Simulation summary

DFT-r2SCAN predicts that CaMg5Se6 (space group C2/m) (at 4 GPa) has a calculated direct gap E_g,dir of 3.366 eV.
DFT (LDA) predicts that Ti2Si (space group P4/nmm, no. 129) has an E_form of -0.70 eV atom⁻¹.
r2SCAN+D3(BJ)-ATM predicts that BaSrOsH6 (space group F-43m, no. 216) has a hole effective mass m_h* harmonically averaged over directions of 3.942 mₑ, a highest phonon frequency at q = 0 for the cell used in the calculation of 1884 cm-1 and an energy relative to the composition-weighted average of Ba2OsH6 and Sr2OsH6 in their Fm-3m forms of 14.99 meV atom⁻¹.
r2SCAN+rVV10 gives CoSnCl5F (space group P1, no. 1) (pressurized to 2 GPa) a net magnetic moment μ of 0.38 μB/atom.
DFT-r2SCAN gives Sn2HgO2Cl2 (space group C2/m, no. 12) an average distance d_avg from Sn to the 3 nearest atoms of 2.296 Å.
vdW-DF2 gives gallium(III) antimonide (+4.5% shear deformation between [110] and [001]) an energy difference ΔE with respect to the unstrained lattice of 5.208 meV atom⁻¹ and a shear stress of 1.110 GPa.
rev-vdW-DF2 gives ordered Ge0.1Si0.9 (space group R3m, no. 160) (remark: doubtful: it includes the strain energy of another functional's geometry) an E_form of 0.01 eV atom⁻¹.
DFT-r2SCAN predicts that lanthanum orthoantimonate (space group Cmmm, no. 65) has a theoretical density of 6.042 g cm⁻³, a mean NN distance of 2.055 Å, a length of lattice vector a of 7.214 Å, a unit cell dimension b of 7.495 Å, a length of lattice vector c of 3.301 Å and an average La-site bond length (6 nearest neighbors) of 2.388 Å.
PBE0+SOC gives Ca2ThS4 (space group Cmmm, no. 65) (uniaxial [001] strain of -1.5%) a calculated electronic band gap of 3.96 eV.
PET-OMAD-S (machine-learned potential) predicts that Ge2MgS2Te (space group P3m1, no. 156) has a bulk modulus of 48 GPa.
DFT-PBEsol gives ScPt6Zn (space group P4/mmm, no. 123) (remark: without LO-TO splitting) a highest Γ-point phonon frequency of 260 cm-1.
GFN1-xTB (tight binding) gives ordered InP0.5As0.5 (space group C2/m, no. 12) a lowest optical phonon frequency at Γ (imaginary shown as negative) of 17.72 cm-1.
DFT-PBEsol gives Sr2CuO2Cl (space group R-3m, no. 166) a Voigt–Reuss–Hill shear modulus of 19.91 GPa, a Hill Young's modulus E_H of 53.37 GPa, a C11 of 88.86 GPa, a C12 of 46.58 GPa and a C13 of 36.80 GPa.
DFT-PBEsol predicts that Zr2TiFe3 (space group R-3m, no. 166) has a bulk modulus of 159 GPa.
DFT-HSE06 gives Ta2Ru (space group I4/mmm) an E_form of -0.44 eV atom⁻¹.
AM05 predicts that Mg3Zn2S3Se2 (space group R3m, no. 160) (pressurized to 2 GPa) has a calculated electronic band gap of 2.17 eV.